crystal	symmetry	system	method	result
TlAu3Se2	P21/m	-	DFT-HSE06	calculated E_g (direct) 1.50 eV
spodiosite-type CrCa2O4Cl	-	double counting: following, kelvin: 600	PBEsol+DMFT at 600 K, paramagnetic	DMFT band gap in the paramagnetic phase 0.0 eV; m*/m_DFT from DMFT 2.5; Sommerfeld constant per formula unit calculated within DMFT 86.1 mJ/(mol K²); largest long-lived local moment of the paramagnet along a single axis from dynamical mean-field theory 1.0 μ_B; largest single-axis instantaneous local moment from dynamical mean-field theory 1.81 μ_B
KVWBr6	R3	-	TASK	calculated difference between the minimum direct gap and the fundamental gap with the TASK functional 0.00 eV
Mg2VPt3	P4/mmm	-	DFT-r2SCAN	mass density 12.50 g/cm3; atomisation energy per atom 4.98 eV/atom; Fermi-level density of states 0.35 per eV per atom